{"formula": "PbLi₂TeO₆", "sg": "R3", "xc": "r2SCAN meta-GGA", "density [g/cm³]": 6.76, "energy above the convex hull of competing phases [meV atom⁻¹]": 9, "atomisation energy per atom [eV/atom]": 3.99}
{"formula": "α-TeI", "xc": "r2SCAN+D4", "density [g/cm³]": 5.29, "energy above the convex hull of competing phases [meV atom⁻¹]": 8, "experimental value": "density = 5.49 g/cm³ (α, single crystal, X-ray density, X-ray diffraction)"}
{"formula": "AgPd₂H₂", "sg": "I4/mmm", "xc": "r2SCAN meta-GGA", "density [g/cm³]": 9.94, "energy above the convex hull of competing phases [meV atom⁻¹]": 24, "atomisation energy per atom [eV/atom]": 3.22, "D(E_F) [per eV per atom]": 0.18}
{"formula": "Li₃H₂", "sg": "R-3m", "xc": "vdW-DF-cx", "density [g/cm³]": 0.72, "energy above the convex hull of competing phases [meV atom⁻¹]": 36, "D(E_F) [per eV per atom]": 0.11}
{"formula": "Al₃Rh₄Mg", "sg": "Im-3m", "xc": "DFT (PBEsol)", "density [g/cm³]": 8.03, "D(E_F) [per eV per atom]": 0.19}
{"formula": "CeRhPt4Si", "sg": "P4/mmm", "xc": "DFT (PBEsol)", "density [g/cm³]": 15.39, "D(E_F) [per eV per atom]": 0.29}
{"formula": "Th₂SbO₃", "sg": "I4/mmm", "xc": "r2SCAN meta-GGA", "density [g/cm³]": 9.18, "energy above the convex hull of competing phases [meV atom⁻¹]": 73, "atomisation energy per atom [eV/atom]": 7.13, "D(E_F) [per eV per atom]": 0.09}
{"formula": "TiZr₂NaN₄", "sg": "Cmmm", "xc": "r2SCAN meta-GGA", "density [g/cm³]": 5.64, "energy above the convex hull of competing phases [meV atom⁻¹]": 37, "atomisation energy per atom [eV/atom]": 6.18, "D(E_F) [per eV per atom]": 0.17}
{"formula": "CoLiF₄", "sg": "Cmmm", "case": "spin polarization neglected", "xc": "r2SCAN+U", "density [g/cm³]": 3.95}
{"formula": "WPt", "sg": "P4/mmm", "xc": "r2SCAN meta-GGA", "density [g/cm³]": 20.60, "energy above the convex hull of competing phases [meV atom⁻¹]": 99, "atomisation energy per atom [eV/atom]": 6.98, "D(E_F) [per eV per atom]": 0.67}
{"formula": "RbNa3Mg4F12", "sg": "Cmcm", "xc": "DFT (PBEsol)", "density [g/cm³]": 3.31}
{"formula": "InZr₂N MAX phase", "xc": "r2SCAN+rVV10", "density [g/cm³]": 7.45, "energy above the convex hull of competing phases [meV atom⁻¹]": -15, "atomisation energy per atom [eV/atom]": 6.10, "D(E_F) [per eV per atom]": 0.38, "experimental value": "density = 7.53 g/cm³ (theoretical density from lattice parameters)"}
{"formula": "CsBeI3", "sg": "Immm", "xc": "r2SCAN+rVV10", "density [g/cm³]": 4.37, "energy above the convex hull of competing phases [meV atom⁻¹]": -5, "atomisation energy per atom [eV/atom]": 2.95}
{"formula": "Zr₃LiC₂O₂", "sg": "R-3m", "xc": "r2SCAN meta-GGA", "density [g/cm³]": 5.82, "energy above the convex hull of competing phases [meV atom⁻¹]": 28, "atomisation energy per atom [eV/atom]": 6.93, "D(E_F) [per eV per atom]": 0.11}
{"formula": "Tl₃H₂PO₄", "sg": "R3", "xc": "r2SCAN+rVV10", "density [g/cm³]": 7.02, "energy above the convex hull of competing phases [meV atom⁻¹]": 98, "atomisation energy per atom [eV/atom]": 3.93}
{"formula": "Zr2RhH", "sg": "I4/mcm", "xc": "r2SCAN meta-GGA", "density [g/cm³]": 7.78, "energy above the convex hull of competing phases [meV atom⁻¹]": 56, "atomisation energy per atom [eV/atom]": 5.41, "D(E_F) [per eV per atom]": 0.78}